Calculated properties

According to LDA, AgSn2Bi(0 0 1) (Cmcm) (12.8 Å film) has a work function of 4.37 eV.
According to LDA, a film, in (110) orientation, of Sr4Mg3 (about 9 Å thick) has a work function of 1.73 eV.
At the r2SCAN level, RuPtP(1 1 0) (F-43m) (11.8 Å film) shows a work function of 4.89 eV.
According to rSCAN, a (100) film of GaSb (about 14 Å thick, with Bi for the outermost Sb) has a work function of 4.28 eV.
At the r2SCAN level, a film, in (001) orientation, of Mg6Pt5Ag (about 14 Å thick ({101} on the underlying tetragonal axes), with In for the outermost Mg) shows a work function of 4.44 eV.
At the PBEsol level, Y3Pt2Ni(0 0 1) (P2_1/m) (10.5 Å film) shows a work function of 2.56 eV.
According to PBEsol, the (100) surface of VMo4 (C2/m) (6.3 Å film) has a work function of 4.18 eV.
According to rev-vdW-DF2, the (10-10) facet of dititanium carbide (Ti2C) (P-3m1) (10.5 Å film) has a work function of 3.07 eV.
According to vdW-DF2, NaFeO6I(11-20) (P312) (7.5 Å film) (remark: doubtful) has a work function of 7.17 eV.
At the r2SCAN+SOC level, Mg3Y3CuZn2(10-10) (P-62m) (12.8 Å film) shows a work function of 3.10 eV.
At the PBEsol level, PdAg4Zn5(1 0 1) (P4/mmm) (9.1 Å film) shows a work function of 4.14 eV.
At the PBEsol level, CuAl3(11-20) (R-3m) (7.0 Å film) shows a work function of 4.22 eV.
At the r2SCAN level, the (101) surface of Y4AgZn (P4/mmm) (10.2 Å film) shows a work function of 2.94 eV.
At the HSE06 level, SrRuAgP(1 0 0) (P4/nmm) (7.9 Å film) shows a work function of 3.70 eV.
At the LDA level, the (110) surface of NbCr (Pm-3m) (8.7 Å film) shows a work function of 4.36 eV.
At the PBEsol level, Ti2Au2C(10-11) (R-3m) (10.5 Å film) shows a work function of 3.84 eV.
At the PBEsol level, the (110) surface of In2SnSe (I-42d) (6.7 Å film) shows a work function of 4.45 eV.
At the rVV10 level, an isolated sheet of AgS2 (Fmmm) (3 layers) shows a work function of 5.57 eV.
At the HSE06 level, a film, in (110) orientation, of Mg4Ag5Zn (about 9 Å thick, with Al for the outermost Mg) shows a work function of 4.54 eV.
According to MS0, Y3RuIn3Ge2(10-10) (P-62m) (12.5 Å film) has a work function of 3.15 eV.
At the r2SCAN level, the (010) surface of Mo2AsS2 (P21/m) (6.3 Å film) shows a work function of 4.87 eV.
According to optB88-vdW, RuIr(10-10) (P-3m1) (4.7 Å film) has a work function of 5.54 eV.
At the HSE06 level, the (101) surface of Sr2PdIn2Sn4 (I4/mmm) (17.0 Å film) shows a work function of 3.81 eV.
At the r2SCAN level, Y3RhGa3Sn2(10-10) (P-62m) (12.4 Å film) shows a work function of 3.40 eV.